{"formula": "Si", "case": "Fe at an interstitial site neighboring a substitutional Zn impurity, charge -1, spin 3/2, about C3v symmetry, nucleus: Si with 4 Si at 2.35 to 2.36 Å, 4.61 Å from the atom with the most spin, mean of 3 alike", "xc": "HSE06", "spin-up minus spin-down electron count in the atom's Voronoi cell [electrons]": 0.005, "site-projected net spin of s character (PAW sphere) [electrons]": 0.001, "N_p↑ − N_p↓ in the atom's PAW sphere [electrons]": 0.003}